Computed values

Compound	Symmetry	Case	Theory	HSE06 chain binding energy without vdW correction [meV/Å]
AuPS4	P-1	scheme: MBD-FI, parts: chains	the tool for HSE06 with many-body dispersion	-26